First-principles data

[transition-state theory on HSE06-D3(BJ)//r²SCAN+rVV10 (no better than guessing on published processes)] Si(110), with one H on each top Si atom versus amorphous SiO2 with 4.1 OH per nm², initial uptake of PH3 with no inhibitor, precursor supplied at 10 Pa (remark: r2SCAN+rVV10 missed its lab check on sticking probabilities; first steps on ideal surfaces, not a film's selectivity; one patch of a glass that a learned potential made; the limits are for a further step that takes 1 s or no time; the slab has a lower form; this approach missed its lab check on selectivity): lower limit of log10 of the uptake rate on H-terminated Si(110) over that on SiO2 (400 °C) = 0.0, lower limit of log10 of the uptake rate on H-terminated Si(110) over that on SiO2 (500 °C) = 0.0, lower limit of log10 of the uptake rate on H-terminated Si(110) over that on SiO2 (600 °C) = 0.1, upper limit of log10 of the uptake rate on H-terminated Si(110) over that on SiO2 (400 °C) = 6.2, upper limit of log10 of the uptake rate on H-terminated Si(110) over that on SiO2 (500 °C) = 6.6, upper limit of log10 of the uptake rate on H-terminated Si(110) over that on SiO2 (600 °C) = 6.0